Simulation summary

formula	space group	theory	result
monoclinic InNaCl₂F₂	P2/c	r2SCAN + SOC	energy separation of the spin-split valence bands 0.00 meV; linear-in-k valence-band spin-splitting parameter 0.00 eV Å; conduction-band spin splitting 0.00 meV; conduction-band spin-splitting constant α 0.00 eV Å
triclinic C₈H₂₈Cl₈N₄O₂Sn	P1̄	r2SCAN+rVV10	electron effective mass m_e* (3° off the b-axis) 0.96 m_e; m_e* at 5° from the (100) plane normal 4.8 m_e; m_e* (6° from [001]) 12 m_e
orthorhombic CuAgPO₄	Pbca	r2SCAN+U	principal component of the electric field gradient at the phosphorus site -2.09 ×10²¹ V/m²; asymmetry parameter of the electric field gradient at P 0.33
monoclinic Ta₂AuS₆	C2/m	r2SCAN+rVV10	volume-normalized absorption cross section of a small nanosphere in water (400–700 nm) 8.3 μm²/μm³; volume-normalized absorption cross section of a small nanosphere in water (700–1350 nm) 6.9 μm²/μm³
tetragonal MnRbSe₂	I4̄m2	r2SCAN+rVV10	g(E_F) 0.42 per eV per atom
tetragonal Bi₃SnPd₄Sr₂	P4̄m2	r2SCAN+rVV10	Bader partial charge averaged over Sr sites 1.43 e; Bader partial charge averaged over Pd sites -0.71 e; Bader partial charge averaged over Sn sites 0.15 e; Bader partial charge averaged over Bi sites -0.05 e
monoclinic Pt₅P₂	C2/c	r2SCAN	reflectance (λ = 450 nm) 52 %; reflectance (λ = 550 nm) 53 %; reflectance (λ = 633 nm) 56 %; reflectance (λ = 650 nm) 56 %
monoclinic MoCrLaCaO₆	Pc	r2SCAN+U	Cr magnetic moment 2.34 μB; Mo magnetic moment -1.04 μB
triclinic SnCu₂CsCl₈	P1̄	r2SCAN+rVV10	energy above the convex hull 75 meV atom⁻¹; cohesive energy (E_coh) 3.11 eV atom⁻¹; density 3.59 g/cc; DFT+SOC formation energy -1.189 eV atom⁻¹
tetragonal PdLaBa₂	P4/nmm	r2SCAN	energy above the convex hull 40 meV atom⁻¹; cohesive energy (E_coh) 3.41 eV atom⁻¹; density 4.64 g/cc
rhombohedral NpCr₃Na₄S₈	R3̄m	r2SCAN	shortest Cr–S distance 2.48 Å; shortest Np–S distance 2.69 Å; shortest Na–S distance 2.72 Å
orthorhombic Sn₃GaBa₂	Pmm2	r2SCAN	D(E_F) with spin-orbit interaction 0.56 per eV per atom